Compound & Space group & Case & Theory & Remark & Highest Γ-point phonon frequency [cm-1] \\
\hline
tetragonal CaCu$_2$SiSe$_4$ & I$\bar{4}$2m & on the lattice of CaCu2SiS4 & r²SCAN & without LO-TO splitting & 487 \\